Simulation summary

With r²SCAN, we obtain for LaRbSSe in R3m, No. 160 (remark: without LO-TO splitting) a highest Γ-point phonon frequency of 219 cm-1.